First-principles data

r2SCAN+rVV10 with HSE06 band edges run on monolayer ZrS3 on Ir(100) (remark: the sheet didn't stay whole; this method failed a lab check: a barrier's change between two contacts, against spectra) finished: electron injection barrier = 0.306 eV, hole injection barrier = 1.72 eV
r2SCAN+rVV10 with HSE06 band edges run on hexagonal Ti(10-10) contact on orthorhombic Sn2S3(001) (remark: this method failed a lab check: a barrier's change between two metals on one substrate) finished: electron injection barrier = 0.185 eV, hole injection barrier = 1.04 eV
r2SCAN+rVV10 with HSE06 band edges run on ZrSe3 monolayer in contact with Pd(110) (remark: the sheet didn't stay whole; this method failed a lab check: a barrier's change between two contacts, against spectra) finished: electron injection barrier = 0.255 eV, hole injection barrier = 0.969 eV
r2SCAN+rVV10 with HSE06 band edges run on Fm-3m HfN(100) on R-3m CuAlO2(01-12) (remark: this method failed a lab check: a barrier's change between two metals on one substrate) finished: electron injection barrier = 0.885 eV, hole injection barrier = 2.61 eV
r2SCAN+rVV10 with HSE06 band edges run on orthorhombic Ir2Si(010) contact on triclinic HfZrO4(001) [baddeleyite (001)], lattice match 2 (remark: this method failed a lab check: a barrier's change between two metals on one substrate) finished: electron injection barrier = 1.54 eV, hole injection barrier = 3.83 eV
r2SCAN+rVV10 with HSE06 band edges run on Pd(001)/Ta2O5(110) finished: electron injection barrier = 2.27 eV
r2SCAN+rVV10 with HSE06 band edges run on P6/mmm TaB2(10-12) on F-43m CdSe(110), fit 3 (remark: this method failed a lab check: a barrier's change between two metals on one substrate) finished: electron injection barrier = -0.228 eV, hole injection barrier = 1.62 eV
r2SCAN+rVV10 with HSE06 band edges run on Pm-3m HfIr3(110) on Cmcm Sr3Sn2O7(100), fit 2 (remark: this method failed a lab check: a barrier's change between two metals on one substrate) finished: electron injection barrier = 0.599 eV, hole injection barrier = 3.53 eV
r2SCAN+rVV10 with HSE06 band edges run on P21/m TaSe3(001) on Pca21 HfO2(110) (remark: this method failed a lab check: a barrier's change between two metals on one substrate) finished: electron injection barrier = 4.44 eV, hole injection barrier = 1.60 eV
r2SCAN+rVV10 with HSE06 band edges run on face-centered cubic Ag(110) contact on 2H-AgAlO2(10-10) (remark: this method failed a lab check: a barrier's change between two metals on one substrate) finished: electron injection barrier = 0.886 eV, hole injection barrier = 1.99 eV
r2SCAN+rVV10 with HSE06 band edges run on I4/mcm Ta2Si(101) on Immm Li2PdO2(011) (remark: this method failed a lab check: a barrier's change between two metals on one substrate) finished: electron injection barrier = 1.72 eV, hole injection barrier = 1.52 eV
r2SCAN+rVV10 with HSE06 band edges run on fcc Cu(110) contact on X1-La2SiO5(100) (remark: this method failed a lab check: a barrier's change between two metals on one substrate) finished: electron injection barrier = 2.30 eV, hole injection barrier = 3.94 eV
r2SCAN+rVV10 with HSE06 band edges run on tetragonal MoSi2(101) contact on tetragonal Pr2O2Te(101) (remark: this method failed a lab check: a barrier's change between two metals on one substrate; 4f levels left out) finished: electron injection barrier = 2.16 eV, hole injection barrier = 0.0918 eV
r2SCAN+rVV10 with HSE06 band edges run on α-Ta(110) contact on tetragonal AgAlSe2(101), lattice match 2 (remark: this method failed a lab check: a barrier's change between two metals on one substrate) finished: electron injection barrier = 0.364 eV, hole injection barrier = 1.95 eV
r2SCAN+rVV10 with HSE06 band edges run on tetragonal TaO2(100) contact on orthorhombic ScAlO3(100) (remark: this method failed a lab check: a barrier's change between two metals on one substrate) finished: electron injection barrier = 2.20 eV, hole injection barrier = 4.34 eV
r2SCAN+rVV10 with HSE06 band edges run on P63/mmc Zr(10-11) on C2/m Ga4GeO8(001) (remark: this method failed a lab check: a barrier's change between two metals on one substrate) finished: electron injection barrier = 0.253 eV, hole injection barrier = 4.00 eV
r2SCAN+rVV10 with HSE06 band edges run on δ-Ni2Si(001) contact on monoclinic BaBiO3(111) (remark: this method failed a lab check: a barrier's change between two metals on one substrate) finished: electron injection barrier = 0.0577 eV, hole injection barrier = 0.530 eV
r2SCAN+rVV10 with HSE06 band edges run on rhombohedral Bi(0001) contact on cubic TlBr(110) (remark: this method failed a lab check: a barrier's change between two metals on one substrate) finished: electron injection barrier = 0.171 eV, hole injection barrier = 1.68 eV
r2SCAN+rVV10 with HSE06 band edges run on Pb(111)/YF3(010) finished: electron injection barrier = 3.41 eV
r2SCAN+rVV10 with HSE06 band edges run on hexagonal Mg(10-11) contact on X1-La2SiO5(10-1) (remark: this method failed a lab check: a barrier's change between two metals on one substrate) finished: electron injection barrier = 1.48 eV, hole injection barrier = 4.76 eV
r2SCAN+rVV10 with HSE06 band edges run on P63/mmc Ta4AlC3(0001) on I4/mmm Sm2O2Te(102) (remark: this method failed a lab check: a barrier's change between two metals on one substrate; 4f levels left out) finished: electron injection barrier = 0.436 eV, hole injection barrier = 1.59 eV
r2SCAN+rVV10 with HSE06 band edges run on CsCl-type PrHg(100) contact on orthorhombic Sr2Nb2O7(010) (remark: this method failed a lab check: a barrier's change between two metals on one substrate; 4f levels left out) finished: electron injection barrier = -0.133 eV, hole injection barrier = 4.19 eV
r2SCAN+rVV10 with HSE06 band edges run on cubic TiN(100) contact on monoclinic Cu2SiSe3(010) (remark: this method failed a lab check: a barrier's change between two metals on one substrate) finished: electron injection barrier = 0.824 eV, hole injection barrier = 0.589 eV
r2SCAN+rVV10 with HSE06 band edges run on orthorhombic YGe(001) contact on trigonal Ge2Sb2Te5(0001) (remark: this method failed a lab check: a barrier's change between two metals on one substrate) finished: electron injection barrier = 0.0440 eV, hole injection barrier = 0.289 eV
r2SCAN+rVV10 with HSE06 band edges run on fcc Pd(111) contact on hexagonal CdSe(10-10) (remark: this method failed a lab check: a barrier's change between two metals on one substrate) finished: electron injection barrier = 0.357 eV, hole injection barrier = 1.10 eV; vs observed: Pd on CdSe: Schottky barrier for electrons 0.42 eV (n-type)
r2SCAN+rVV10 with HSE06 band edges run on Fm-3m Ca(111) on R-3m KLaTe2(0001), fit 2 (remark: this method failed a lab check: a barrier's change between two metals on one substrate) finished: electron injection barrier = 1.51 eV, hole injection barrier = 0.447 eV
r2SCAN+rVV10 with HSE06 band edges run on hexagonal Zr(10-10) contact on tetragonal BaTe2(112) (remark: this method failed a lab check: a barrier's change between two metals on one substrate) finished: electron injection barrier = 0.338 eV, hole injection barrier = 0.741 eV
r2SCAN+rVV10 with HSE06 band edges run on fcc Pb(100) contact on orthorhombic Bi2O2S(021) (remark: this method failed a lab check: a barrier's change between two metals on one substrate) finished: electron injection barrier = -0.568 eV, hole injection barrier = 1.90 eV
r2SCAN+rVV10 with HSE06 band edges run on fcc Pd(111) contact on rhombohedral InBO3(10-11) (remark: this method failed a lab check: a barrier's change between two metals on one substrate) finished: electron injection barrier = 1.93 eV, hole injection barrier = 2.83 eV
r2SCAN+rVV10 with HSE06 band edges run on bcc Nb(110) contact on rhombohedral LiTaO3(11-20) (remark: this method failed a lab check: a barrier's change between two metals on one substrate) finished: electron injection barrier = 0.897 eV, hole injection barrier = 4.35 eV
r2SCAN+rVV10 with HSE06 band edges run on B2 VTc(110) contact on tetragonal AgGaSe2(101), lattice match 2 (remark: this method failed a lab check: a barrier's change between two metals on one substrate) finished: electron injection barrier = 0.383 eV, hole injection barrier = 1.01 eV
r2SCAN with HSE06 band edges run on InP(001) covered by VN (remark: this method failed a lab check: a barrier's change between two contacts on one III–V crystal; this method failed a lab check: a barrier's change between two nitrides or other such compounds on Si or Ge) finished: electron injection barrier = 0.157 eV, hole injection barrier = 1.18 eV